| formula | space group | theory | remark | result |
|---|---|---|---|---|
| Cd2ZnSe2S(110) slab | #36 | DFT-r2SCAN | - | E_surf 0.4 J m-2 |
| Ga4GeSb2Se | #121 | r2SCAN+rVV10 | - | V/N 26 A^3/atom |
| GaSe | #187 | r2SCAN+rVV10 | - | largest principal value of the r2SCAN BTE lattice thermal conductivity tensor at room temperature 25.96 W/m-K |
| Y3TaO7 | C2221 | Boltzmann equation in the hybrid HSE06 | - | HSE06 BTE fraction of phonon thermal conductivity arising from intermode tunneling at room temperature 22.43 %; lattice thermal conductivity anisotropy ratio κ_max/κ_min at room temperature (BTE, HSE06) 1.47; smallest eigenvalue of the HSE06 κ_l tensor at room temperature 2.46 W/m-K; mode-averaged relative phonon linewidth ⟨Γ/ω⟩ (HSE06 + BTE, 300 K) 3.66 %; average lattice thermal conductivity at room temperature from the Boltzmann transport equation (HSE06) 2.88 W/m-K |
| Ca8MnFe2N8 | #12 | DFT-r2SCAN | - | elastic shear modulus 49 GPa; Young's modulus 122 GPa |
| K4CoMo3O12 | P-1 | r2SCAN+U | - | elastic shear modulus 13 GPa; Young's modulus 35 GPa |
| BiScO4 | #109 | DFT-r2SCAN | - | theoretical E_P at the smallest direct gap 0.00 eV |
| Pt2GaSb | #31 | r2SCAN+rVV10 | - | width of the photon-energy range with indefinite permittivity 0.00 eV; chroma 3; CIELAB lightness 79; a* (redness/greenness) -2; CIELAB yellow-blue coordinate b* 2; minimum plasma frequency over polarization directions 4.05 eV |
| spinel CuCr2Se4 | - | Meep, on r2SCAN | - | wire-grid PER at 193 nm 22.4 dB; wire-grid polarizer transmittance at 193 nm 28 % |
| huntite-type GdGa3(BO3)4 | - | DFT-r2SCAN | - | calculated density 5.17 g/cc; energy above the lowest-energy combination of other phases 0 meV per atom; energy of cohesion 6.15 eV atom⁻¹ |
| Mg3MoO6 | #146 | r2SCANh | without LO-TO splitting | highest optical phonon frequency at Γ 811 cm⁻¹ |
| rock-salt ZrAs | - | DFT-r2SCAN | - | spread of the SC gap Δ(k) over the FS (r2SCAN, incl. any SOC correction) 68 %; clean-limit London penetration depth (r2SCAN, with any spin-orbit correction) 45 nm; r2SCAN superconducting coherence length in the clean limit, including any spin-orbit correction 72 nm; λ⟨ω²⟩ (r2SCAN, with any SOC correction) 196 meV²; ω_log (r2SCAN, with any SOC correction) 12.5 meV; thermodynamic critical field H_c at 0 K 77 mT |